We ran r2SCAN on TiPbBa2O6 (Amm2) and found that its magnetization M is 0.0 Bohr magnetons per atom.
When Cu12Al3Si4 (I-43d) is calculated with r2SCAN, the density ρ is 6.81 g/cm³, the energy above the convex hull of competing phases is 127 meV/atom, the cohesive energy is 4.03 eV per atom and the density of states at the Fermi level is 0.32 per eV per atom.
We ran r2SCAN on Sc5Se4S2 (C2/m) and found that its magnetization M is 0.0 Bohr magnetons per atom.
When ordered AgMg2.5Cd1.5I9 (P321) (anion: I) is calculated with r²SCAN+rVV10, the hydrolysis energy (forming HI) is -0.14 eV per H₂O.